With BLYP, we obtain for orthorhombic VNbC in Pnma, #62 a theoretical bandgap of 0.00 eV.